Calculated properties

We ran r²SCAN+rVV10 on the band of the Zn-C stretch of CH2 bonded to C and Zn (mixed with the bend of OH bonded to Hf and Si; one mode per cell) at the reacting site after the step Hf-O-H* + ZnEt2 → Hf-O-ZnEt* + C2H6 (earlier: HfCl4 binds at O-H and loses Cl as HCl, then H2O replaces the grafted group's Cl with OH, releasing HCl (three times)) on α-cristobalite SiO2(101) surface with 4.9 single silanol groups per nm² (1.6 nm² cell) (remark: the product may have lower forms) and found that its average bond length for the stretching mode is 1.921 Å and its Cartesian force constant of the bonded pair projected onto the bond axis is 12.2 eV/Å².